Computed values

crystal, system, method, remark, "energy of removal at the most favourable site found, using surface ligands where any are needed [eV]"
initially bare MgO(100) surface at HCl coverage of 8.5 nm⁻², "removal of one surface atom as H2O(g), 1.41 nm^2 surface supercell", rev-vdW-DF2//r2SCAN+rVV10, "not checked against measurements; a rebuilt layer, which a real surface needn't reach; an upper bound", 2.59
"W(110), with half a layer of O in threefold hollows (2×1), after adsorbing 14.2 Cl per nm²", "removal of one surface atom as WOCl4(g), 1.13 nm² cell", RPBE//r2SCAN+rVV10, "not checked against measurements; a rebuilt layer, which a real surface needn't reach; an upper bound", -0.11
"H-passivated 4H-SiC(000-1), one H per surface C, after H→Br exchange of 9.2 atoms per nm²", "removal of one surface atom as SiBr4(g), 0.98 nm^2 surface supercell", r2SCAN+rVV10, "not checked against measurements; a rebuilt layer, which a real surface needn't reach; an upper bound; on the hexagonally stacked one of this polytype's two terraces", 4.26
"initially bare GaN(10-10), after adsorbing 12.2 H per nm²", "removal of one surface atom as NH3(g), 0.99 nm² cell", rev-vdW-DF2//r2SCAN+rVV10, not checked against measurements; an upper bound, 3.24
S/ZrN(100) with 14.3 S atoms nm⁻² adsorbed on the originally clean surface, "removal of one surface atom as Zr(g), 0.84 nm^2 surface supercell", RPBE//r2SCAN+rVV10, "not checked against measurements; a rebuilt layer, which a real surface needn't reach; an upper bound; its electronic state is in doubt; the slab may be too thin", 10.32
"reconstructed SrO-terminated tetragonal SrTiO3(001) after hydroxylation, with bridging OH on two Sr and lattice OH, carrying 5.0 adsorbed HF per nm²", "removal of one surface atom as H2O(g), 1.21 nm^2 surface supercell", r2SCAN+rVV10, "not checked against measurements; a rebuilt layer, which a real surface needn't reach; an upper bound", 0.85
"Ge(111), with one H on each top Ge atom, after adsorbing 14.4 O per nm²", "removal of one surface atom as GeO(g), 1.25 nm² cell", RPBE//r2SCAN+rVV10, "not checked against measurements; a rebuilt layer, which a real surface needn't reach; an upper bound", 1.72
"initially bare α-Al2O3(1-102), after replacing 4.1 O per nm² by 2 F each", "removal of one surface atom as AlF3(g), 1.22 nm² cell", RPBE//r2SCAN+rVV10, "not checked against measurements; a rebuilt layer, which a real surface needn't reach; an upper bound", 3.06
I/TiN(100) with 5.6 I atoms nm⁻² adsorbed on the originally clean surface, "removal of one surface atom as TiI(g), 0.71 nm^2 surface supercell", r2SCAN+rVV10, not checked against measurements; an upper bound, 7.82
"diamond(111), with one H on each top C atom, after replacing 18.3 H per nm² by F", "removal of one surface atom as CF4(g), 0.88 nm^2 surface supercell", RPBE//r2SCAN+rVV10, not checked against measurements; an upper bound; its electronic state is in doubt, 4.49
"Cl adsorbed on clean Ru(10-10), coverage 8.7 nm⁻²", "removal of one surface atom as RuCl4(g), 0.92 nm^2 surface supercell", RPBE//r2SCAN+rVV10, not checked against measurements; an upper bound; its electronic state is in doubt; r2SCAN+rVV10's magnetism here may be an artefact, 5.58
"Si(110), with one H on each top Si atom, after replacing 4.8 H per nm² by I", "removal of one surface atom as SiI(g), 1.25 nm² cell", rev-vdW-DF2//r2SCAN+rVV10, not checked against measurements; an upper bound, 4.70
H/GaAs(110) with 11.8 H atoms nm⁻² adsorbed on the originally clean surface, "removal of one surface atom as AsH3(g), 1.35 nm^2 surface supercell", HSE06//r2SCAN+rVV10, "not checked against measurements; a rebuilt layer, which a real surface needn't reach; an upper bound", 1.31
"initially bare cubic TaN(100), after replacing 7.8 N per nm² by 3 F each", "removal of one surface atom as TaF5(g), 0.77 nm² cell", r2SCAN+rVV10, "not checked against measurements; a rebuilt layer, which a real surface needn't reach; an upper bound; r2SCAN+rVV10's magnetism here may be an artefact; the slab may be too thin; the starting surface has a lower form", 6.03
"Cl adsorbed on clean Rh(100), coverage 7.0 nm⁻²", "removal of one surface atom as RhCl3(g), 1.15 nm^2 surface supercell", r2SCAN+rVV10, not checked against measurements; an upper bound; its electronic state is in doubt; r2SCAN+rVV10's magnetism here may be an artefact, 7.08
rearranged configuration of a-Si3N4 with surface NH2 and NH after HCl adsorption at 1.7 molecules/nm², "removal of one surface atom as NH3(g), 1.16 nm^2 surface supercell", rev-vdW-DF2//r2SCAN+rVV10, "not checked against measurements; a rebuilt layer, which a real surface needn't reach; an upper bound; one patch of a glass that a learned potential made; the starting surface has a lower form", 1.62
"F adsorbed on clean Ag(111), coverage 6.9 nm⁻²", "removal of one surface atom as Ag(g), 0.86 nm^2 surface supercell", RPBE//r2SCAN+rVV10, not checked against measurements; an upper bound, 1.93
"Br adsorbed on clean Nb(110), coverage 6.5 nm⁻²", "removal of one surface atom as Nb(g), 0.92 nm^2 surface supercell", RPBE//r2SCAN+rVV10, not checked against measurements; an upper bound, 7.53
"(110) face of hydroxylated rutile SnO2 (terminal OH: 4.7 nm⁻², bridging OH: 4.7 nm⁻²) with 7.0 OH nm⁻² replaced by Br", "removal of one surface atom as SnBr4(g), 1.29 nm^2 surface supercell", HSE06//r2SCAN+rVV10, not checked against measurements; an upper bound; sensitive to the slab's thickness, 3.26
"Br adsorbed on clean Pd(111), coverage 7.6 nm⁻²", "removal of one surface atom as Pd(g), 0.79 nm^2 surface supercell", r2SCAN+rVV10, "not checked against measurements; a rebuilt layer, which a real surface needn't reach; an upper bound; its electronic state is in doubt; r2SCAN+rVV10's magnetism here may be an artefact", 4.83
I/InP(110) with 4.1 I atoms nm⁻² adsorbed on the originally clean surface, "removal of one surface atom as InI3(g), 1.47 nm^2 surface supercell", rev-vdW-DF2//r2SCAN+rVV10, "not checked against measurements; a rebuilt layer, which a real surface needn't reach; an upper bound", 3.29
"initially bare Au(111), after adsorbing 3.4 F per nm²", "removal of one surface atom as AuF3(g), 0.87 nm² cell", RPBE//r2SCAN+rVV10, not checked against measurements; an upper bound, 1.93
"initially adsorbate-free p(2×2) buckled-dimer Si0.5Ge0.5(100), bearing 6.5 adsorbed HF per nm²", "removal of one surface atom as SiF3(g), 1.23 nm^2 surface supercell", rev-vdW-DF2//r2SCAN+rVV10, "not checked against measurements; a rebuilt layer, which a real surface needn't reach; an upper bound; one random arrangement of the alloy", 2.93
"rearranged form of bare monoclinic ZrO2(001), after adsorbing 5.6 HBr per nm²", "removal of one surface atom as H2O(g), 1.07 nm² cell", RPBE//r2SCAN+rVV10, "not checked against measurements; a rebuilt layer, which a real surface needn't reach; an upper bound", 0.52